{"compound": "gas-phase reaction SiH3N(C(CH3)(NCH(CH3)2))(CH(CH3)2) → CH3CH(CH3)NC(CH3)NC(CH3)CH3 + SiH4", "method": "r2SCAN-D4//PBE0-D3(BJ)", "remark": "the same calculation in ωB97M-V missed its lab check on main-group barriers", "activation enthalpy at 298 K (one step) [kJ/mol]": 202.7}
{"compound": "dehydrated amorphous SiO2 with 1.4 free OH groups per nm² and strained, exposed Si atoms", "system": "reaction Ge2H6 → Ge2H5* + H* (with the H going to the surface's O, opening one of the surface's Si-O bonds), 1.45 nm² of surface per supercell", "method": "rev-vdW-DF2//r2SCAN+rVV10", "remark": "r2SCAN+rVV10 missed its lab check on barriers; one patch of a glass that a learned potential made; the slab has a lower form", "surface reaction barrier starting from the adsorbed state [eV]": 1.24, "transition-state energy relative to the separated reactants [eV]": 0.77}
{"compound": "bare W(110) slab", "system": "reaction HfCl4 → HfCl3* + Cl* at a full inhibitor layer of C6H6 (bound by C6H6 → C6H5* + ½ H2; 2.7 per nm²), 1.48 nm² of surface per supercell", "method": "r2SCAN+rVV10", "remark": "not checked against measurements", "ΔE_rxn (separated reactants → adsorbed products) [eV]": -0.57}
{"compound": "loss of one H atom from adsorbed SiH2CH3 to the surface, forming SiHCH3* and H*, on Si-terminated NbSi2(10-12)", "method": "rev-vdW-DF2", "remark": "this method missed its lab check; further bonds break past the saddle", "energy barrier for the surface reaction from the adsorbed initial state [eV]": 0.06}
{"compound": "the gas-phase dissociation SnCl2(NH3)⁺ → SnCl(NH3)⁺ + Cl", "method": "ωB97M-V//ωB97X-D3(BJ)", "remark": "not checked against measurements", "D(0 K) [eV]": 1.57}
{"compound": "loss of one H atom from adsorbed CH2CHC to the surface, forming CHCHC* and H*, on Si-terminated NiSi2(111)", "method": "RPBE//rev-vdW-DF2", "energy barrier for the surface reaction from the adsorbed initial state [eV]": 1.48}
{"compound": "titanium disilicide", "space_group": "No. 70", "system": "magnesium at the silicon position (Mg_Si), a < b < c axis setting", "method": "r2SCAN", "relaxation volume in a 192-site supercell [Å^3]": 8.5, "shortest defect–Si distance [angstrom]": 2.61, "Q_Bader(Mg), defect atom [e]": 1.54}
{"compound": "gas-phase reaction Sn(tBu)(NMe2)3 + H2O → Sn(tBu)(NMe2)2(OH) + HNMe2", "method": "r2SCAN-D4//PBE0-D3(BJ)", "remark": "not checked against measurements", "heat of reaction at 298 K (ΔH, negative if exothermic) [kJ/mol]": -36.7}
{"compound": "amorphous InGaZnO4", "system": "nearest metal to an H on metal at interstitial H (charge -1)", "method": "HSE06 on r2SCAN geometries", "remark": "such values missed their lab check; a learned potential made the glass; some sites include a lasting rearrangement of the glass; most sites probably have a lower form", "average absolute value of e²qQ/h (C_Q) for ⁶⁷Zn at 30 such sites occupied by zinc [MHz]": 20.4, "⁶⁷Zn C_Q magnitude (min of 30 Zn sites) [MHz]": 9.9, "largest absolute ⁶⁷Zn NQCC (C_Q) of 30 sites with Zn in that position [MHz]": 36.5, "⁶⁷Zn C_Q magnitude std. dev. (1σ, 30 Zn sites) [MHz]": 6.8, "size of the quadrupole coupling C_Q of ⁶⁷Zn (mean over the 18 sites where it's bonded to 3 O and 1 H) [MHz]": 22.1, "size of the quadrupole coupling C_Q of ⁶⁷Zn (mean over the 12 sites where it's bonded to 4 O and 1 H) [MHz]": 17.8}
{"compound": "Ba-doped polar orthorhombic ZrO2 (Pca2₁) with Ba on 3.12% of cation sites and charge-compensating vacancies on 1.56% of O sites", "system": "(001) film, εxx = εyy = -1%, single SQS cell (Zr31BaO63)", "method": "r2SCAN", "remark": "not checked against measurements", "εr^S (static, mean)": 25.1, "κ along the surface normal of the film (static, fixed strain)": 27.8, "average ion-clamped dielectric constant ε∞": 5.01, "clamped static relative permittivity along a (long axis)": 21.7, "ε22^S (static)": 25.8, "εcc(0) at fixed strain, c being the polar axis": 27.8}
{"compound": "O-covered Mo(110) (0.50 ML, threefold sites, 2×1)", "system": "surface O atom (bonded to 3 Mo, and to Si of the adsorbate; 0.3 Å above the adsorbate-free surface's top heavy atom) beside reacted SiCl4 (split into Cl3Si (on O) and Cl (on Mo)), surface coverage 0.89 nm⁻²", "method": "r2SCAN ΔSCF on r2SCAN+rVV10 geometries", "remark": "its lab check passed, but had no case like this; other products may be lower", "O 1s XPS peak position on a Fermi-referenced binding-energy scale calibrated with one measured line [eV]": 531.92}
{"compound": "amorphous In-Ga-Zn oxide (In:Ga:Zn = 2:1:1)", "system": "O atom (bonded to 1 In and 2 Ga; 3.88 Å from the defect) at interstitial H (charge +1; as a hydroxyl; nearest metals In at 2.6 Å, In at 2.7 Å, In at 2.7 Å, Zn at 2.8 Å and Ga at 3.2 Å)", "method": "HSE06 on r2SCAN geometries", "remark": "such values missed their lab check; a learned potential made the glass", "C_Q (e²qQ/h) of ¹⁷O [MHz]": 5.48}
{"compound": "zincblende Ge0.5Si0.5", "space_group": "No. 216", "system": "lithium at an interstitial site (Li_i), ordered approximant, net defect charge +1 e, 1×10²⁶ defects/m³, e-ph scattering omitted", "method": "r2SCAN + T-matrix and Boltzmann transport", "remark": "this method missed its lab check on dopants that give free carriers; the real, disordered material conducts heat much less well", "lattice thermal conductivity at room temperature with a boundary scattering length of 20 nm [W/mK]": 9.26, "lattice thermal conductivity at room temperature with a boundary scattering length of 100 nm [W/mK]": 24.0, "lattice thermal conductivity at room temperature with a boundary scattering length of 1000 nm [W/mK]": 57.9}
{"compound": "a-InGaZnO (In:Ga:Zn = 2:1:2)", "system": "28 In atoms, quenched structure 2, no defects", "method": "r2SCAN", "remark": "not checked against measurements; a learned potential made the glass", "SD over atoms of the In 1s chemical shift (initial state) [eV]": 0.29, "min. In 1s ΔEB (initial state, vs. mean) [eV]": -0.60, "max. initial-state In 1s BE shift (vs. the mean of these In atoms) [eV]": 0.51}
{"compound": "HfSiO4 on Si(001)", "system": "mean line of the regular O atoms inside the amorphous HfSiO4 in a stack", "method": "PBEsol ΔSCF on HSE06 geometries", "remark": "one small model of the interface", "XPS binding energy of O 1s from the silicon valence-band edge, calibrated to a single measured peak [eV]": 531.69}
{"compound": "stack of amorphous HfO2 and amorphous SiO2 between TiN(001) electrodes with 1.7 more O per nm²", "system": "interface 2 (with the amorphous SiO2)", "method": "r2SCAN", "remark": "one small model of the interface", "areal number density of Ti-O interface bonds (electrode to oxide) [per nm²]": 6.9, "avg. Ti-O bond length, electrode-to-dielectric bonds [angstrom]": 1.93}
{"compound": "fluorinated bixbyite Y2O3(111), with 3.1 F per nm²", "system": "reaction Y* + F* + CH4(g) → Y(CH3)* + HF(g) at a top Y atom (originally bonded to 3 O and 3 F), 1.94 nm² cell", "method": "ωB97M-V//r2SCAN+rVV10", "remark": "not checked against measurements", "ligand uptake energy (negative = exothermic) [eV]": 2.98}
{"compound": "gas-phase ligand exchange between Rh(CH2CHCH2)3 and SiH2Cl2 to form Rh(CH2CHCH2)2Cl and SiH2ClCH2CHCH2", "method": "ωB97X-D3(BJ)", "entropy change of the reaction at 298 K and 1 bar [J/(mol K)]": 44.2, "ΔZPE of reaction [kJ/mol]": -3.7}
{"compound": "interstitial H near the interface of Si4O5N2 on Si(001)", "system": "1.9 Å into the amorphous Si4O5N2 from interface 2, bonded to 1 N at charge +1, bonded to 1 Si at charge -1", "method": "HISS", "remark": "one site in one model; one charge is only metastable; the same calculation in HSE06 missed its lab check", "ε(+1/0) − E_VBM, Si [eV]": 1.61}
{"compound": "gaseous TiEtCl2⁻", "system": "triplet, rearranged, anion of: dichloro(ethyl)titanium", "method": "ωB97X-D3(BJ)", "ZPE correction [eV]": 1.758}
{"compound": "(0001) face of beta-Si3N4 bearing 6.0 NH2 and 6.0 NH species per square nanometre", "system": "C atom (in C7H14HfN3; bonded to H, 2 C and Hf; one of 5 alike) of the adsorbed product of the step N-Hf(C5H5)(NMe2)2* + N2H4 → N-Hf(C5H5)(NMe2)(NHNH2)* + HNMe2 (earlier: HfCp(NMe2)3 binds at N-H and loses NMe2 as HNMe2), surface coverage 0.67 nm⁻²", "method": "HSE06 ΔSCF on r2SCAN+rVV10 geometries", "remark": "not checked against measurements; the product may have lower forms", "C 1s XPS chemical shift vs. C bonded to H, 2 C and Hf in the free HfCp(NMe2)3 molecule [eV]": -0.87}
{"compound": "the gas-phase dissociation NbF5(AsH3)⁺ (in loosely held pieces) → NbF5⁺ + AsH3", "method": "ωB97M-V//ωB97X-D3(BJ)", "remark": "not checked against measurements", "D(0 K) [eV]": 4.03}
{"compound": "amorphous HfO2 with 6.7 OH/nm²", "system": "reaction C4H9S* + H2 → BuSH + H* at a full inhibitor layer of butanethiol (bound by BuSH + OH* → C4H9S* + H2O; 3.3 per nm²), A = 1.19 nm², P = 10 Pa", "method": "transition-state theory on HSE06-D3(BJ)//r2SCAN+rVV10", "remark": "r2SCAN+rVV10 missed its lab check on layers' densities and losses; one patch of a glass that a learned potential made", "log10 of the net rate per site in s⁻¹ at 150 °C, ignoring competing reactions": -19.9, "log10 of the net rate per site in s⁻¹ at 250 °C, ignoring competing reactions": -15.1, "log10 of the net rate per site in s⁻¹ at 350 °C, ignoring competing reactions": -12.1, "log10 of the net rate per site in s⁻¹ at 450 °C, ignoring competing reactions": -10.0}
{"compound": "4H-SiC", "space_group": "P63mc", "system": "As on Si's site, 4H polytype, quasi-cubic (k) Si site, charge +1", "method": "r2SCAN", "separation between the arsenic atom and each of its 4 nearest carbon atoms [angstrom]": 1.92, "spring constant along the As–C axis for each of the 4 nearest C atoms [eV/Å²]": 10.9}
{"compound": "interstitial oxygen in a stack of amorphous Ta2O5 sandwiched between TiN(001) electrodes with 5.2 more O atoms per nm²", "system": "interface 2, 1.8 Å from the electrode's surface plane, 8.6×10¹³ /cm²", "method": "PBEsol", "remark": "one site in one model; includes another atom's leaving its site", "electron transfer to the electrode from the defect (QTAIM/Bader), number of electrons": -1.31, "charge state of the O atom by Bader charge partitioning [e]": -0.98}
{"compound": "CHCHCCH adsorbed on Co/Si-terminated CoSi2(110)", "method": "r2SCAN+rVV10//rev-vdW-DF2", "remark": "the same calculation in rev-vdW-DF2 missed its lab check", "reaction energy of formation from gaseous CH4 and gaseous H2 [eV]": 4.64}
{"compound": "NH3 adsorption on OH- and H-covered Ge(100)-2×1, one OH and one H per dimer, all OH on the same side of the row", "system": "undissociated, 0.78 molecules/nm²", "method": "rev-vdW-DF2//r2SCAN+rVV10", "remark": "not checked against measurements", "ΔE_ads (negative means binding) [eV]": -0.66}
{"compound": "nickel monoaluminide", "space_group": "No. 221", "system": "suspended 0.47 nm diameter [110]-oriented nanowire, 6-atom Al3Ni3 repeat unit, axial transport at 300 K", "method": "PBEsol on rescaled r2SCAN geometries", "remark": "not checked against measurements; functionals differ widely on its moments; its moments gain little, and may vanish with more k-points", "conductance in the ballistic limit [G₀]": 3.84, "ballistic conductance per unit cross-sectional area [×10¹⁵ S/m²]": 1.71, "per-area ballistic conductance ratio (G/A)/(G/A)_bulk": 1.66, "conductivity normalised by its bulk value at the same constant τ": 1.59}
{"compound": "HfO2:In (12.5 cat%) in the monoclinic P21/c phase with compensating V_O on 3.12% of sites", "system": "relaxed lattice parameters and positions (zero stress), one Hf28In4O62 SQS, no configurational averaging", "method": "HSE06 on r2SCAN+rVV10 geometries", "remark": "not checked against measurements", "highest occupied state relative to that of the ferroelectric Pca2_1 phase (anion alignment) [eV]": -0.01, "CBM relative to the polar Pca21 phase's CBM, anion-aligned [eV]": 0.18}
{"compound": "O vacancy near the monoclinic-HfO2(001)/amorphous-SiO2 interface", "system": "5.9 Å into monoclinic HfO2 from interface 1, site bonded to 3 Hf", "method": "TASK", "remark": "one site in one model; the same calculation in HSE06 missed its lab check", "effective U for charge state +1 [eV]": 0.49, "effective U for charge state 0 [eV]": 1.37, "effective U for charge state -1 [eV]": 0.08}
{"compound": "SiHF2* → SiF2* + H* on Ru/Si-terminated RuSi(110) with the CsCl structure", "method": "r2SCAN+rVV10//rev-vdW-DF2", "remark": "not checked against measurements", "reaction energy with each species adsorbed separately [eV]": 0.24}
{"compound": "Aurivillius-phase SBT", "space_group": "No. 36", "system": "hafnium at the bismuth position (Hf_Bi), at the chemical-potential limit giving the lowest formation energy, Δμ(Hf) = -6.91 eV, Δμ(Bi) = 0 eV (elemental references)", "method": "r2SCAN with HSE06 band edges + a hydrogenic model with r2SCAN's band mass", "remark": "not checked against measurements", "E_form at the VBM (q = 0) [eV]": 2.52}